Computed values

PW91 predicts that a (100) film of InGaAlAs3 (about 8 Å thick ({100} on the underlying tetragonal axes), with P for the outermost As) has an ionization potential (IP) of 5.26 eV.
r2SCAN meta-GGA gives the (11-20) surface of In2GaAs3 (P3m1) (4.3 Å film) an ionization potential (IP) of 5.40 eV.
PBE+D3(BJ) predicts that a (100) slab of Li3SbO4 (lithium orthoantimonate) (#139) (10.4 Å film) has an ionization potential (IP) of 5.76 eV.
DFT (PBEsol) gives a (11-20) slab of CdMnS2 (#160) (4.1 Å film) (remark: not the ground state) an ionization potential (IP) of 4.84 eV.